Calculated properties

HSE06-D3//r2SCAN+rVV10 run on NH2 on an initially clean (110) surface of GaSb, adsorbed as the whole molecule, 0.63 per square nanometre (remark: the same calculation in r2SCAN+rVV10 missed its lab check) finished: adsorbate binding energy E_b (more negative = stronger binding) = -2.05 eV
LAK with a full core hole on r2SCAN geometries run on amorphous indium zinc oxide with an atomic In:Zn ratio of 2:1, O atom (of a hydroxyl; neighbours Zn at 2.13 Å (which has 5 O), In at 2.17 Å (6 O), In at 2.27 Å (6 O); H at 0.978 Å; 0.98 Å from the defect) at interstitial H (charge +1; as a hydroxyl; nearest metals Zn at 2.4 Å, In at 2.5 Å, Zn at 2.5 Å, In at 2.9 Å and Zn at 3.1 Å), 1 eV line broadening, absolute energy scale set by the measured peak of ZnO (remark: not checked against measurements; a learned potential made the glass) finished: O K-edge absorption cross section at the 1st of 3 peaks = 1.21 Mb, oxygen K-edge photoabsorption cross section at peak 2 of 3 = 0.94 Mb, maximum cross-section of the 3rd of 3 peaks in the O K-edge absorption spectrum = 0.48 Mb
HISS run on bixbyite In2O3 [Ia-3], Se on O's site, net spin 0 μB at charge +6 and 1 μB at charge +5 (remark: it has rearranged away from the named sites; one charge is never the lowest (negative U); an unsure charge correction; one vibration describes it poorly; from an extrapolated curve; such barriers missed their lab check, and real ones can be far lower) finished: electron capture barrier E_b (classical, CCD, initial charge state q = +6) = 0.05 eV, Marcus barrier for electron capture in charge state +6 = 0.05 eV
PBEsol on HSE06 geometries run on amorphous HfO2 on amorphous In3GaZn2O8, N on O's site with added H (charge +5; spin moment 1 μB; 1.8 Å into the amorphous In3GaZn2O8 from the interface; nearest its centre are O at 1.7 Å, H at 1.8 Å and N at 1.8 Å) in a stack (remark: atoms' shifts narrowly missed their lab check; one small model of the interface; includes a wider rearrangement of the stack; atoms move off their sites) finished: defect-induced O 1s BE shift in the initial-state approximation (one atom, 1.7 Å from the defect center) = 1.14 eV, defect-induced In 3d BE shift in the initial-state approximation (one atom, 1.9 Å from the defect center) = 0.84 eV, defect-induced Zn 2p BE shift in the initial-state approximation (one atom, 2.0 Å from the defect center) = 1.10 eV, defect-induced O 1s BE shift in the initial-state approximation (one atom, 2.2 Å from the defect center) = 2.73 eV, defect-induced O 1s BE shift in the initial-state approximation (one atom, 2.3 Å from the defect center) = 0.70 eV, defect-induced O 1s BE shift in the initial-state approximation (one atom, 2.4 Å from the defect center) = 1.65 eV
PBEsol at r2SCAN's lattice run on AsGa, beryllium–tellurium complex (Be_Ga–Te_As), charge 0, C3v symmetry, local vibrational mode: the 2nd highest of 2 finished: ω_harm (64-site cell, 1 k-point) = 418 cm⁻¹
r2SCAN on HSE06 geometries run on beta-CSi, aluminum–aluminum complex (Al_Si–Al_Si), 3C polytype, charge -1, spin 1/2, about C2v symmetry, nucleus: C with 3 Si at 1.85 to 1.87 Å and 1 Al at 2.01 Å, 3.13 Å from the atom with the most spin, mean of 2 alike finished: N↑ − N↓ in the atom's Voronoi cell = 0.114 electrons
RPBE on r2SCAN geometries run on Nb [No. 229], beryllium diffusing interstitially (remark: not checked against measurements; activation energies built on it missed their lab check) finished: migration barrier in all three dimensions = 0.25 eV
HSE06 on r2SCAN geometries run on amorphous indium gallium oxide with an atomic In:Ga ratio of 2:1, O atom (bonded to 2 In and 2 Ga; 2.64 Å from the defect) at an O vacancy holding one H (charge +1; as H on metal; the missing O was bonded to 2 In and 2 Ga; nearest metals Ga at 2.0 Å, In at 2.0 Å, In at 2.2 Å, Ga at 2.5 Å and Ga at 3.7 Å) (remark: such values missed their lab check; a learned potential made the glass) finished: C_Q (e²qQ/h) of ¹⁷O = -2.44 MHz
r²SCAN run on AlAs [No. 216], Zn on Al's site at the As core of the 30° Shockley partial, Burgers vector 1/6⟨112⟩, line along ⟨110⟩, glide plane (111), core structure: glide set, with its core atoms paired along the line, one defect per 16.1 Å of line (remark: not checked against measurements) finished: ε(0/-1) − E_VBM in the bulk = 0.10 eV
HSE06 on r2SCAN geometries run on am-Ga2O3, O atom (bonded to 3 Ga; 3.24 Å from the defect) at an O vacancy holding two H (charge +2; as one H on metal and a hydroxyl; the missing O was bonded to 3 Ga; nearest metals Ga at 1.7 Å, Ga at 2.1 Å, Ga at 2.9 Å, Ga at 3.3 Å and Ga at 3.4 Å) (remark: such values missed their lab check; a learned potential made the glass) finished: C_Q (e²qQ/h) of ¹⁷O = 5.71 MHz
r2SCAN+rVV10//rev-vdW-DF2 run on Cu(Me-amd) adsorbed on Al-terminated θ-CuAl2(001) precovered with 6.8 CH3 per nm², 1.46 nm² cell, Me-amd: N,N'-dimethylacetamidinate (remark: the same calculation in rev-vdW-DF2 missed its lab check on clean surfaces; the surface itself rearranges; the layer rearranges into a higher form than its reference, and a lower one may exist; an adsorbed state may be short-lived) finished: change in adsorbate binding energy from the clean surface (positive = weakened, negative = strengthened) = 0.53 eV
PBEsol ΔSCF on HSE06 geometries run on SiO2 on the polar faces of 4H-SiC (model 4), C atom (bonded to 1 C at 1.65 Å and 3 Si at 1.89 to 2.00 Å; 2.1 Å from the defect's centre; 1.3 Å into the 4H-SiC from the interface at the Si face (0001) of 4H-SiC) at a regular C-C bond with added 2 F (charge -2; 0.2 Å into the amorphous SiO2 from the interface at the Si face (0001) of 4H-SiC) in a stack (remark: atoms' shifts narrowly missed their lab check; one small model of the interface; the passivant doesn't stay bonded at the defect) finished: E_B(C 1s, with defect) − E_B(C 1s, same atom without defect) = -1.09 eV, initial-state term of ΔE_B(C 1s) relative to the same atom in the defect-free model = -1.07 eV, final-state contribution to the C 1s core-level shift relative to the same atom without the defect = -0.02 eV
r²SCAN run on Si [No. 227], interstitial Mn at the perfect screw dislocation, Burgers vector 1/2⟨110⟩, line along ⟨110⟩, core structure: glide set, reconstructed with a double period, one defect per 15.4 Å of line finished: shortest interatomic distance from Mn in the bulk crystal (charge state +1) = 2.42 Å, Löwdin partial charge of Mn in the bulk for the +1 charge state = 0.80 e, Hirshfeld-projected atomic moment of manganese in the bulk for defect charge +1 = 3.27 μ_B
r2SCAN+rVV10 run on amorphous WO3, reaction W-O + HBr → W-Br + H-O of one molecule with one W-O bond, at one 1.69 Å bond picked as typical, with the attacked W bonded to 5 O, and the leaving O to 1 W (remark: not checked against measurements; a learned potential made the glass; its cells are open ones, with large voids; the search is unsure in glasses with a metal) finished: pre-reactive complex energy relative to the separated reactants (free molecule and empty glass) = -0.47 eV
LAK with a full core hole on r2SCAN geometries run on amorphous Ga-Zn oxide (Ga:Zn = 1:2), O atom (of a hydroxyl; neighbours Ga at 1.94 Å (which has 5 O), Ga at 2.03 Å (6 O), Zn at 2.10 Å (4 O); H at 0.973 Å; 0.97 Å from the defect) at interstitial H (charge +1; as a hydroxyl; nearest metals Ga at 2.5 Å, Zn at 2.6 Å, Zn at 2.7 Å, Ga at 2.8 Å and Zn at 3.0 Å), 1 eV broadening, energy scale calibrated to ZnO's measured peak (remark: such values missed their lab check; a learned potential made the glass; includes a lasting rearrangement of the glass) finished: O K-edge onset energy (σ = 0.25 Mb) = 533.98 eV, O K-edge absorption centroid position in the 528–548 eV window = 539.95 eV, O K-edge XANES peak energy (peak 1 of 3) = 536.2 eV, O K-edge XAS peak position (peak 2 of 3) = 541.1 eV, position of the 3rd of 3 oxygen K-edge X-ray absorption peaks = 544.0 eV
RPBE//rev-vdW-DF2 run on reaction Ru(CO)4* → Ru(CO)3* + CO* on Ru/Si-terminated CsCl-type RuSi(110) precovered with 4.1 CO per nm², supercell area of 0.97 nm² (remark: the barrier may be too high, as the path starts above the reactants' lowest state; the saddle has no imaginary mode on a rigid slab) finished: energy of the activated complex relative to the reactant in the gas phase = -0.89 eV